Rb2KAg9Au6 (P6/mmm) was studied in DFT-r2SCAN, where its ρ equals 9.82 g cm⁻³, its E_compound − E_competing phases equals 48 meV per atom, its E_coh per atom equals 2.83 eV/atom and its total density of states (TDOS) at EF equals 0.22 per eV per atom.